Calculated properties

We ran PBEsol on HSE06 geometries on the O<sub>C</sub>–Be<sub>C</sub> complex in cubic diamond (carbon) (charge -1, spin 1/2, about Cs symmetry, nucleus: O with 2 C at 1.45 Å and 1 Be at 1.62 Å, part of the defect, 2.07 Å from the atom with the most spin) (remark: the sign means little, as η is near 1) and found that its quadrupolar coupling constant χ of oxygen-17 is -10.4 MHz. We ran harmonic transition-state theory on RPBE//rev-vdW-DF2 on the reaction Pt(CH2)(CH3)(cod)* → Pt(CH3)(cod)* + CH2* on Pt(111) (cod: 1,5-cyclooctadiene) (remark: an adsorbate's ring lies on the surface, and has nearly left its metal) and found that its log10 of the forward rate coefficient in s⁻¹ at 200 °C is 10.8, its log10 of the forward rate coefficient in s⁻¹ at 300 °C is 11.2 and its log10 of the forward rate coefficient in s⁻¹ at 400 °C is 11.6. We ran r²SCAN with half a core hole on the O atom (of those within 4 Å) whose 1s level changes most at an O vacancy (charge 0) in amorphous In-Ga-Zn oxide (In:Ga:Zn = 3:1:2) (remark: such values missed their lab check; a learned potential made the glass; some sites may ionize in a larger cell; some sites include a lasting rearrangement of the glass) and found that its mean shift of the O K-edge absorption onset relative to the same atom in the defect-free structure (24 sites) is -0.43 eV, its defect-induced shift of the O K-edge XAS onset for the same atom (lowest of 24 sites) is -1.55 eV, its displacement of the oxygen K-edge absorption threshold energy from the same atom's defect-free value, maximum over 24 sites is 0.16 eV, its 1σ spread in the O K-edge onset shift across 24 sites is 0.39 eV, its O K-edge onset shift relative to the same atom without the defect, averaged over the 5 sites bonded to 3 In and 1 Zn is -0.31 eV and its O K-edge NEXAFS onset shift from the defect-free reference at the same atom, averaged over 5 sites with 1 In, 1 Ga and 2 Zn nearest neighbors is -0.61 eV. When the V<sub>Ga</sub>–In<sub>Ga</sub> complex in α-gallium nitride (charge -1, spin 1, about Cs symmetry, nucleus: N with 2 Ga at 1.85 Å and 1 In at 2.04 Å, 3.3 Å from the atom with the most spin) is calculated with hybrid DFT (HSE06), the principal component of A(¹⁴N) with the smallest absolute value is 5.21 MHz, the intermediate-magnitude principal value of the ¹⁴N hyperfine tensor is 5.69 MHz, the ¹⁴N hyperfine A-tensor eigenvalue with the largest absolute value is 12.8 MHz and the core contribution to A<sub>iso</sub>(¹⁴N) is -2.61 MHz. When bond cleavage in SiHCl<sub>3</sub>* giving SiHCl<sub>2</sub>* + Cl* on Si-terminated C54-TiSi<sub>2</sub>(111) after preadsorption of 5.9 I atoms nm⁻² (1.36 nm² cell) is calculated with RPBE//rev-vdW-DF2 (remark: the layer has a lower arrangement that the search missed; the surface itself rearranges; only an estimate, as no saddle converged), the E<sub>a</sub>,app (from the gas-phase reactant) is 3.08 eV. We ran r²SCAN+rVV10 on a shorted capacitor of polar (Pca21) Hf0.5Zr0.5O2 (111) between Rh(111) electrodes (6 cation planes thick, ordered alloy, fcc Rh strained to fit the film, abrupt single-domain model, polarization counted from cubic fluorite, with 1/2 F added for each outermost cation at its top interface, polarized away from the top interface, planes counted from the interface that the polarization points away from) (remark: not checked against measurements) and found that its DOS at the Fermi level in cation layer 1 is 0.026 per eV per cation, its DOS at the Fermi level in cation layer 2 is 0.0011 per eV per cation, its DOS at the Fermi level in cation layer 3 is 8e-05 per eV per cation, its DOS at the Fermi level in cation layer 4 is 0.00023 per eV per cation, its DOS at the Fermi level in cation layer 5 is 0.0041 per eV per cation and its DOS at the Fermi level in cation layer 6 is 0.075 per eV per cation. We ran r²SCAN with a full core hole on an O atom (of a hydroxyl; neighbours Zn at 2.04 Å (which has 5 O), In at 2.23 Å (5 O), In at 2.36 Å (6 O); H at 0.992 Å; 0.99 Å from the defect) at interstitial H (charge +1; as a hydroxyl; nearest metals Zn at 2.4 Å, In at 2.6 Å, Zn at 2.7 Å, In at 2.7 Å and In at 2.8 Å) in amorphous indium-zinc oxide (5:1 In:Zn) (remark: such values missed their lab check; a learned potential made the glass) and found that its defect-induced shift of the same atom's O K-edge onset is 2.15 eV and its O K-edge NEXAFS centroid shift referenced to the same atom without the defect is 0.78 eV. When Mg<sub>Ti</sub> in anatase titanium dioxide (net spin 2 μB at charge +2 and 1 μB at charge +1) is calculated with DD-r²SCAN (remark: the same atoms are lower as another defect; the host also self-traps holes; such values missed their lab check), the vertical excitation energy from the VBM to the defect level, initial charge state +2 is 2.25 eV.